Calculations on La2WN3 [C2/m] with r2SCAN meta-GGA yield a volume of 15.7 Å³ per atom. Calculations on Sr5Ge2N6(110) surface [C2/c] with r2SCAN meta-GGA yield a surface energy of 0.86 J/m². With PET-MAD, we obtain for In2Ta2NbSe6(0001) surface [R32] an adsorption energy of whole H2 by a learned potential, which relaxed the structures of -0.11 eV. With RPBE, we obtain for MoMnAs2(011) surface [Pmn21] (slab: large) an adsorption energy of OH by RPBE of -0.997 eV. Calculations on Li2NiSnO4 [P2/m] with HSE06 hybrid DFT yield a calculated least direct gap of 3.87 eV, a density of 5.45 g/cm³ and an energy above competing phases of 17 meV/atom. With LDA against the same mixture relaxed again, we obtain for HfTiC2 [R-3m] (compare: mixture) an energy in LDA above the mixture of its competing phases of 47 meV per atom. With r2SCAN meta-GGA, we obtain for Mg2CdTe3 [Cc] a shear modulus of 14 GPa and a Young's modulus of 37 GPa. Calculations on Bi8S3 [R-3m] with r2SCAN+rVV10 yield a volume of 30.8 Å³ per atom. Calculations on Ag16Cd8ZrSi7S32 [Cm] with r2SCANh yield an energy of formation of -0.65 eV per atom. With r2SCAN+rVV10, we obtain for olivine-type Mn2SiS4 [Pnma] a net moment of 0.00 μB per atom. Calculations on TiCu3 [P4/nmm] with r2SCAN meta-GGA yield an energy of formation of -0.03 eV per atom. Calculations on Cu24P7NSe16S16 [Cm] with r2SCANh yield a volume of 18.5 Å³ per atom. With r2SCAN+rVV10, we obtain for La3Si2 [P4/mbm] (remark: the magnetic order is undecided) a largest atomic moment of 0.12 μB, a magnetisation of 0.06 T, a size of the spin polarisation at Fermi level of 32 % and a lead of parallel spins over the best other order of 4 meV per magnetic atom. Calculations on BaYCuSe3(131) surface [Cmcm] with r2SCAN meta-GGA yield a surface energy of 0.59 J/m². Calculations on C4P2F12 [P21/c] with r2SCAN+rVV10 yield a hole self-trapping energy of 0.491 eV and a depth of the self-trapped hole's level of 1.19 eV. With r2SCAN meta-GGA, we obtain for CsCl-type MgPd [Pm-3m] a calculated band gap of 0.00 eV.